| formula | symmetry | theory | result |
|---|---|---|---|
| MgThI5Br | No. 1 | r2SCAN+U+rVV10 | heat of formation -1.35 eV per atom |
| Li4GeO4 | No. 63 | PBE | theoretical bandgap 4.15 eV |
| RbZn4As3 | P4/mmm | r2SCAN+rVV10 | modulus of rigidity 24 GPa; E 60 GPa |
| CsGeBr3 | No. 40 | HSE06 | theoretical lowest direct bandgap 4.27 eV |
| UIrSi | No. 63 | r2SCAN | heat of formation -0.83 eV per atom |
| CoSbAs | No. 9 | r2SCAN | heat of formation -0.16 eV per atom |
| Cs2NiI2Br4 | I4/mmm | r2SCAN+rVV10 | cell volume per atom 34.0 Å3/atom |
| NaRuO3 | No. 148 | r2SCAN | largest site-resolved magnetic moment 1.40 Bohr magnetons; saturation magnetisation μ_0M_s 0.00 T; energy gain of the FM state over the most stable alternative spin configuration -207 meV per magnetic atom |